DFT results

## kusachiite (copper bismuth oxide), selenium incorporated on the oxygen sublattice, sublattice concentration 1/16
N12 results
remark: not the ground state; doubtful: it includes the strain energy of another functional's geometry
substitutional energy: 2.77 eV

## stannite HgCu$_{2}$SiTe$_{4}$, tin incorporated on the tellurium sublattice, sublattice concentration 1/16
r2SCAN+rVV10 results
substitutional energy: 1.49 eV

## IrO2 [P42/mnm], Pd substituting for Ir, 1 in 8
SevenNet-0 (machine-learned potential) results
substitutional energy: 0.96 eV

## rock-salt lead telluride [Fm$\bar{3}$m, no. 225], gold incorporated on the lead sublattice, sublattice concentration 1/16
DFT (PBEsol) results
substitutional energy: 1.70 eV

## stannite silver zinc tin sulfide, manganese incorporated on the silver sublattice, sublattice concentration 1/8
r2SCAN meta-GGA results
substitutional energy: -0.84 eV

## rhombohedral SrBa$_{3}$As [R$\bar{3}$m, no. 166], potassium incorporated on the barium sublattice, sublattice concentration 1/21
r2SCAN meta-GGA results
substitutional energy: 0.79 eV

## Cs2Hg3Sn2S8 [P-1], Al substituting for Hg (3-fold site), 1 in 6
r2SCAN meta-GGA results
substitutional energy: -1.63 eV

## monoclinic lanthanum tantalate, hafnium incorporated on the lanthanum sublattice, sublattice concentration 1/4
DFT (PBEsol) results
substitutional energy: 2.02 eV

## Rb4Au2SbBi [Amm2], Mn substituting for Au, 1 in 8
MACE-MPA-0 (machine-learned potential) results
substitutional energy: 1.54 eV

## rhombohedral Ti$_{2}$WSi$_{2}$C$_{5}$ [R3m, no. 160], germanium incorporated on the carbon sublattice (site 3 of 5), sublattice concentration 1/20
HSE06 hybrid DFT results
substitutional energy: 3.78 eV

## L12 TaRh3 [Pm-3m], Sb substituting for Ta, 1 in 8
r2SCAN+SOC results
substitutional energy: 1.52 eV

## trigonal LuLi$_{2}$KSb$_{2}$ [P$\bar{3}$m1, no. 164], magnesium incorporated on the lithium sublattice, sublattice concentration 1/18
DFT-LDA results
remark: doubtful: it includes the strain energy of another functional's geometry
substitutional energy: 1.00 eV